DFT results

Task: estimate the LDA on r2SCAN+rVV10 geometries result for a free-standing (-111) slab of monoclinic (P21/c) Hf0.5Zr0.5O2 with 6 cation layers (Hf and Zr in alternate planes, with 2 H2O taken up on each face, doped with 1 Ti for Hf per 44 Å² cell, dopants in the outermost cation layer at the face with the higher vacuum level before doping) (remark: not checked against measurements).
Answer: E_sol (from rutile TiO2, releasing m-HfO2) 0.191 eV per Ti

Q: What does r2SCAN on r2SCAN+rVV10 geometries give for a Pca2_1 HfO2 (111) slab in vacuum (6 cation layers) (polar axis c, with 1 × (OH⁻ added on the positive face and H⁺ added on the negative face), doped with 1 Ti for Hf per 45 Å² cell, dopants in the outermost cation layer at the polarization's negative face) (remark: not checked against measurements)?
A: The E_sol (from rutile TiO2, releasing m-HfO2) is 0.108 eV per Ti.